DFT results

Sn$_2$ZnO$_5$(110) (space group Cmcm, no. 63)
functional: r²SCAN
surface energy: 0.90 J m-2

Ga$_2$MgLuSrS$_6$F (space group P312, no. 149)
functional: r²SCAN+rVV10
modulus of rigidity (G): 29 GPa
Young's modulus: 74 GPa

AlCoLa(100) (space group C2/m, no. 12), no spin
functional: r²SCAN
surface energy: 0.89 J m-2

La$_2$B$_8$O$_{15}$ (space group P2/c, no. 13)
functional: r²SCAN
bulk modulus K: 189 GPa

Re$_2$MgN$_4$ (space group Cmc2$_1$, no. 36)
functional: HSE
calculated direct gap E$_g$^dir: 1.57 eV
calculated band gap in the presence of spin-orbit coupling: 1.01 eV

Nb$_4$C$_3$Sb$_2$ (space group P$\bar{3}$m1, no. 164)
functional: r²SCAN+rVV10
magnetic moment: 0.00 Bohr magnetons per atom

Ti$_8$N$_7$ (space group Fm$\bar{3}$m, no. 225), Cu at infinite dilution
functional: r²SCAN
solution energy of Cu: 2.56 eV
solution enthalpy ΔH$_{sol}$ of Cu at the solid solubility limit: 2.56 eV
misfit volume of Cu: 0.2 Å³
excess of the dissolution enthalpy at saturation over its element-referenced value: 0.00 eV

Be$_2$Zn$_2$MgTe$_5$ (space group P$\bar{4}$m2, no. 115), H interstitial defect (H$_{i}$)
functional: the study of a defect (r²SCAN, against HSE06's band edges)
defect formation energy E$_f$ (E$_F$ at midgap, most favorable chemical potentials): 1.56 eV

PdAg$_{24}$S$_7$Br$_8$(10$\bar{1}$) (space group P$\bar{1}$, no. 2)
functional: r²SCAN
remark: perhaps lowered by a distortion
surface energy: 0.13 J m-2

MoBa$_3$O$_6$ (space group P2$_1$/c, no. 14)
functional: r²SCAN
formation energy: -2.79 eV/atom

ZnMgS$_2$ (space group I$\bar{4}$2d, no. 122)
functional: r²SCAN+rVV10
magnetic moment: 0.00 Bohr magnetons per atom

RhInCs$_2$Te$_2$Se$_2$ (space group R$\bar{3}$m, no. 166)
functional: HSE
calculated direct gap E$_g$^dir: 1.06 eV
calculated band gap in the presence of spin-orbit coupling: 0.71 eV

SnZnCu$_2$Te$_3$Se (space group Cm, no. 8)
functional: r²SCAN+rVV10
ρ$_{calc}$: 5.99 g/cc
decomposition energy ΔE$_d$ (compound minus competing phases): 42 meV/atom
cohesive energy: 3.24 eV/atom

AlO(OH) (aluminium oxyhydroxide) (space group R3m, no. 160)
functional: HSE
calculated direct gap E$_g$^dir: 8.05 eV

Th$_2$Ca$_2$AsSe$_3$ (space group I4/mmm, no. 139), face: (0 0 1)
functional: r²SCAN+rVV10
remark: 100% if the elements aren't told apart
relative area of the most exposed facet family in the Wulff construction: 65 %

ScTaFe2 (space group Fm-3m)
functional: r²SCAN
bulk modulus K: 111 GPa

Hf$_{15}$Sc$_6$C$_{19}$ (space group P$\bar{3}$, no. 147)
functional: r²SCAN
formation energy: -0.90 eV/atom

Sn$_3$Ca$_9$Na$_2$O$_4$ (space group Cmmm, no. 65)
functional: r²SCAN+rVV10
V/N: 21.3 Å^3/atom

GaCl$_2$F(0001) (space group P6$_3$/m, no. 176), against: GaAs
functional: band alignment (HSE06, as a correction to r²SCAN+rVV10)
HSE06 CBO vs. GaAs at the lowest-energy facet: 0.08 eV
HSE06 valence band offset (hole barrier) from GaAs at the most stable surface: 3.84 eV
minimum band offset relative to GaAs (HSE06): 0.08 eV

Ti$_3$Mg$_4$N$_6$ (space group R3, no. 146)
functional: r²SCAN
ρ$_{calc}$: 3.90 g/cc
decomposition energy ΔE$_d$ (compound minus competing phases): 71 meV/atom
cohesive energy: 5.19 eV/atom

PbLi$_2$O$_2$(01$\bar{1}$) (space group P$\bar{1}$, no. 2)
functional: r²SCAN
surface energy: 0.36 J m-2

Be2Sn3Se3S3Cl4 (space group P2/m)
functional: r²SCAN
calculated VBM–CBM gap: 1.00 eV

half-Heusler IrMnSb
functional: r²SCAN
modulus of rigidity (G): 45 GPa
Young's modulus: 122 GPa

Sc$_3$S$_4$ (space group I4/mmm, no. 139)
functional: r²SCAN
modulus of rigidity (G): 60 GPa
Young's modulus: 148 GPa

As$_{17}$H$_{17}$S$_{23}$ (space group P1, no. 1)
functional: HSE
calculated VBM–CBM gap: 2.81 eV

Na5InO4 (space group Pmmn)
functional: HSE
calculated VBM–CBM gap: 3.30 eV

Mo$_3$Ti$_2$ (space group R$\bar{3}$m, no. 166)
functional: r²SCAN
formation energy: -0.14 eV/atom

KTi5As6 (space group R-3m)
functional: r²SCAN
magnetic moment: 0.00 Bohr magnetons per atom

Sr$_{10}$O$_{26}$P$_6$ (space group P$\bar{3}$, no. 147)
functional: HSE
calculated VBM–CBM gap: 4.63 eV

Mo$_7$Al$_5$N$_{14}$(111) (space group C222$_1$, no. 20)
functional: r²SCAN
surface energy: 2.59 J m-2

SiC (space group I4cm)
functional: HSE
formation energy: -0.08 eV/atom
expt.: SiC (phase not stated): formation enthalpy -15 kcal/mol, or -0.325 eV/atom (298 K)

rocksalt tin(II) telluride, H interstitial defect (H$_{i}$)
functional: r²SCAN
remark: may include the filling of a band
interstitial hydrogen binding energy: -1.19 eV